Computed values

Compound; Symmetry; Case; Theory; Remark; Result
Ni2Al3; P-3m1; interstitial N, most stable site, N taken from NH3 with release of H2; r2SCAN+rVV10 on rescaled r2SCAN geometries; "not checked against measurements; the lowest interstitial has a host atom off its site, which may take a high barrier to reach; in the undisturbed crystal it would dissolve less, bind to vacancies more strongly and perhaps move faster"; "solution energy E_sol excluding zero-point energy 1.52 eV; ΔE_sol (with r2SCAN ZPE correction) 1.09 eV"
amorphous In-Ga-Zn oxide (In:Ga:Zn = 1:4:1); -; "Ga atom (bonded to 4 O; 2.52 Å from the defect) at interstitial H (charge -1; as a hydroxyl; nearest metals Ga at 2.5 Å, In at 2.7 Å, In at 2.8 Å, In at 3.2 Å and Ga at 3.2 Å)"; HSE06 on r2SCAN geometries; "such values missed their lab check; a learned potential made the glass; metals trap two of the electrons, and in HSE06 such forms are almost never as stable as charge +1"; ⁷¹Ga quadrupole coupling C_Q (eQV_zz/h) 11.8 MHz
4H-SiC; -; titanium-arsenic pair (Ti_Si–As_Si), 4H polytype, charge 0, spin 1/2, on the hexagonal site of Si and the quasi-cubic site of Si, about Cs symmetry, nucleus: C with 2 Si at 1.86 Å, 1 As at 1.89 Å and 1 Ti at 2.13 Å, 2.13 Å from the atom with the most spin; DD-PBE0 on HSE06 geometries; -; "isotropic ¹³C hyperfine coupling constant -13.3 MHz; ¹³C anisotropic hyperfine parameter b (A∥ = a + 2b) 0.91 MHz; net unpaired spin inside the atomic Voronoi polyhedron 0.023 electrons"
amorphous indium gallium oxide with an atomic In:Ga ratio of 2:1; -; "H atom (neighbours Ga at 1.63 Å (which has 3 O), In at 1.95 Å (4 O); nearest O at 2.55 and 2.70 Å; H at 2.15 Å) at an O vacancy holding two H (charge 0; as two H on metals; the missing O was bonded to 2 In and 2 Ga; nearest metals Ga at 2.0 Å, Ga at 2.0 Å, In at 2.6 Å, In at 2.6 Å and Ga at 3.5 Å)"; LAK on r2SCAN geometries; "such values missed their lab check, which had only other elements; a learned potential made the glass"; "²H C_Q 0.075 MHz; electric field gradient asymmetry parameter 0.28"